Simulation summary

KLaTi2O6 [I-42m], (100) surface, 11.1 Å film by PBEsol+U (remark: doubtful: it includes the strain energy of another functional's geometry) → surface energy 0.99 J/m2
TiNiSi4 [R-3m], (11-20) surface, 5.5 Å film by LDA (remark: doubtful: it includes the strain energy of another functional's geometry) → surface energy 1.83 J/m2
NiCu [C2/m, monoclinic], (110) face, 4.7 Å thick layer by MEAM (force field) → surface energy 1.75 J/m2
GaAl₂P₃ [P3m1, trigonal], (112̄0) face, 5.8 Å thick layer by GGA-PBE → surface energy 0.90 J/m2
InAl₂Sb₃ [P3m1, trigonal], (112̄0) face, 4.5 Å thick layer by PET-MAD-S 1.6+D3(BJ) (machine-learned potential) → surface energy 0.59 J/m2
ordered PtGe₀.₅Si₀.₅ [Pmma, orthorhombic], (100) face, 5.0 Å thick layer by GGA-PBEsol (remark: doubtful: it includes the strain energy of another functional's geometry) → surface energy 1.00 J/m2
Cr₂In [I4/mmm, tetragonal], (100) face, 9.0 Å thick layer by GGA-PBEsol → surface energy 2.06 J/m2
GaAlTeO₆ [P4̄2₁m, tetragonal], (100) face, 9.1 Å thick layer by r²SCAN → surface energy 1.53 J/m2
Fe2GeSi [P21], (100) surface, 4.6 Å film by LDA (remark: doubtful: it includes the strain energy of another functional's geometry) → surface energy 1.88 J/m2
TiNiCu [I4mm, tetragonal], (110) face, 6.5 Å thick layer by EAM (force field) → surface energy 1.61 J/m2
Ag₂Cd [Immm, orthorhombic], (001) face, 9.0 Å thick layer by optB88-vdW → surface energy 1.16 J/m2
Cd2SSe [P3m1], (11-20) surface, 8.6 Å film by GGA-PBE → surface energy 0.25 J/m2